Sc3C in R-3m; r2SCAN+rVV10; density 3.08 g/cm³; energy above competing phases 80 meV/atom; cohesive energy 5.45 eV/atom; states at Fermi level 0.71 per eV per atom
Ga2BaSiSe6 in P1; r2SCAN+rVV10; density 4.94 g/cm³; energy above competing phases -11 meV/atom; cohesive energy 3.99 eV/atom [experiment: Ga2BaSiSe6 (trigonal, R3): density = 4.984 g/cm³ (calculated from X-ray cell)]